DFT results

- NbMoS2Se2, As substituting for S (next to 1 Mo and 2 Nb) in a sheet, 1 in 12: HSE (remark: doubtful) work function 5.64 eV